First-principles data

[DFT-r2SCAN] HfWRe2N6 in C2221: formation energy ΔE_cp relative to the most competing phases = -118 meV per atom
[DFT-r2SCAN] CuOs5V3Ge in #160 (remark: with spin-orbit coupling): formation energy ΔE_cp relative to the most competing phases = 54 meV per atom
[DFT-PBEsol] Cr6AlSi2B6 in Cmmm: formation energy ΔE_cp relative to the most competing phases = 20 meV per atom
[r2SCAN+rVV10] Mo2HgTe2Se2 in #164 (remark: with spin-orbit coupling): formation energy ΔE_cp relative to the most competing phases = 51 meV per atom
[DFT-r2SCAN] calcium gallate in #11: formation energy ΔE_cp relative to the most competing phases = 15 meV per atom
[vdW-DF3-opt2] YTe3Se in #129 (remark: with spin-orbit coupling): formation energy ΔE_cp relative to the most competing phases = 71 meV per atom
[DFT-r2SCAN] Sn4AlGaRb2 in #4: formation energy ΔE_cp relative to the most competing phases = 68 meV per atom
[optB86b-vdW] MgLaSb2 in #57: formation energy ΔE_cp relative to the most competing phases = 13 meV per atom, density of states at the Fermi energy = 0.19 per eV per atom
[r2SCAN+rVV10] RbHg3Cd3GeAs3S12 in R3: formation energy ΔE_cp relative to the most competing phases = 38 meV per atom
[DFT-r2SCAN] Zn8MgCa5O2N8 in #166: formation energy ΔE_cp relative to the most competing phases = 31 meV per atom
[DFT-r2SCAN] Nb2Ta9HfC6 in #157: formation energy ΔE_cp relative to the most competing phases = 16 meV per atom, density of states at the Fermi energy = 0.19 per eV per atom
[r2SCAN+rVV10] lutetium tritelluride in #63 (remark: with spin-orbit coupling): formation energy ΔE_cp relative to the most competing phases = 34 meV per atom
[DFT-r2SCAN] BeAu2 in #139: formation energy ΔE_cp relative to the most competing phases = -5 meV per atom, density of states at the Fermi energy = 0.23 per eV per atom
[DFT-r2SCAN] CdPdAs in #139: formation energy ΔE_cp relative to the most competing phases = 38 meV per atom, density of states at the Fermi energy = 0.27 per eV per atom
[DFT-r2SCAN] Ir2TiHfLi2GeSi in #160: formation energy ΔE_cp relative to the most competing phases = 29 meV per atom
[DFT-r2SCAN] InNb2Ti2 in #129: formation energy ΔE_cp relative to the most competing phases = 23 meV per atom, density of states at the Fermi energy = 1.04 per eV per atom
[DFT-r2SCAN] calcium monocarbide in #15: formation energy ΔE_cp relative to the most competing phases = 39 meV per atom, density of states at the Fermi energy = 0.21 per eV per atom
[DFT-r2SCAN] Au10Ga2Al33N35 in P3m1: formation energy ΔE_cp relative to the most competing phases = 27 meV per atom
[DFT-r2SCAN] Fe4Ba3Li2As6 in #69: formation energy ΔE_cp relative to the most competing phases = -28 meV per atom
[DFT-r2SCAN] Ba4Pb2Ti4SnNb4O24 in P-42m (remark: with spin-orbit coupling): formation energy ΔE_cp relative to the most competing phases = 98 meV per atom
[DFT-r2SCAN] scandium dodecaboride in #121: formation energy ΔE_cp relative to the most competing phases = -20 meV per atom, density of states at the Fermi energy = 0.09 per eV per atom
[DFT-r2SCAN] Zr2N in P42/mnm: formation energy ΔE_cp relative to the most competing phases = -34 meV per atom, density of states at the Fermi energy = 0.43 per eV per atom
[DFT-r2SCAN] Al12Zn12MgLi4 in #217: formation energy ΔE_cp relative to the most competing phases = 1 meV per atom, density of states at the Fermi energy = 0.19 per eV per atom
[DFT-r2SCAN] ReMo2WK2O12 in #166: formation energy ΔE_cp relative to the most competing phases = 49 meV per atom, cohesive energy per atom = 5.58 eV/atom, density of states at the Fermi energy = 0.19 per eV per atom
[DFT-r2SCAN] AlTc3Mo2W in #123: formation energy ΔE_cp relative to the most competing phases = 18 meV per atom, cohesive energy per atom = 6.14 eV/atom, density of states at the Fermi energy = 0.39 per eV per atom
[DFT-r2SCAN] Hg2Mg in #139: formation energy ΔE_cp relative to the most competing phases = 19 meV per atom, density of states at the Fermi energy = 0.25 per eV per atom
[DFT-r2SCAN] Mo2BaNa2O8 in #15: formation energy ΔE_cp relative to the most competing phases = 40 meV per atom
[r2SCAN+rVV10] In4LaRbI8 in #82: formation energy ΔE_cp relative to the most competing phases = 45 meV per atom
[PBE0] Ti8Ga8Ac8Sr7BaO48 in #216: formation energy ΔE_cp relative to the most competing phases = 8 meV per atom
[DFT-r2SCAN] NiV3B5 in #63: formation energy ΔE_cp relative to the most competing phases = 33 meV per atom, density of states at the Fermi energy = 0.43 per eV per atom
[DFT-r2SCAN] AuPdH in #160 (remark: with spin-orbit coupling): formation energy ΔE_cp relative to the most competing phases = 45 meV per atom
[DFT-r2SCAN] GaTl2Ge3SiBO12 in #82 (remark: with spin-orbit coupling): formation energy ΔE_cp relative to the most competing phases = 32 meV per atom